DD-r2SCANH gives tetragonal ordered Sc0.5Al0.5N (P4/mmm) (-0.8% biaxial strain in the (001) plane) a calculated smallest direct gap of 1.743 eV.
PBEsol gives tetragonal NiPd2V (P4/mmm) an electronic density of states near the Fermi level (within about 0.2 eV) of 1.274 states/eV per atom, an avg. Fermi velocity v_F of 3.085 10⁵ m/s, a G_H of 90.64 GPa, a polycrystalline Young's modulus (Hill) of 238.6 GPa, a C11 of 371.9 GPa and a C12 of 110.0 GPa.